First-principles data

Formula	Case	Method	Remark	Transition-state energy relative to the adsorbed state [eV]	ΔE_TS with reactants at infinite separation as reference [eV]	Backward barrier from an intermediate [eV]	Overall energy barrier including desorption (largest rise from any state to a later one) [eV]
amorphous SiO2 with 4.1 OH groups per square nanometer	reaction O-H* + BCl3 → O-BCl2* + HCl (first ligand exchange), slab model with a 1.45 nm² lateral cell	ωB97M-V//r2SCAN+rVV10 with a CCSD(T) cluster correction	r2SCAN+rVV10 missed its lab check on barriers; one patch of a glass that a learned potential made	0.41	-0.36	0.48	0.41